First-principles data

C20H23N3O6S2 (P1) by r2SCAN+rVV10 → effective mass of electrons 18.00 m_e
NiO7P2 (R-3) by r2SCAN+U → effective mass of electrons 2.20 m_e
K3Pr2Se6Tb (C2/m) by r2SCAN+rVV10 → effective mass of electrons 0.53 m_e
Fr2I6Pa (Fm-3m) by r2SCAN+rVV10 → effective mass of electrons 8.40 m_e
Cl8Li3MgTl3 (R-3m) by r2SCAN+rVV10 → effective mass of electrons 0.44 m_e
Ba3LiNbO6 (R-3c) by DFT (r2SCAN) → effective mass of electrons 1.10 m_e
C12H11NO3 (Pc) by r2SCAN+rVV10 → effective mass of electrons 4.50 m_e
ramsdellite O2Ti (Pnma) by DFT (r2SCAN) → effective mass of electrons 2.60 m_e [measured: O2Ti (anatase, I41/amd): electron mass 1 m_e (single crystal)]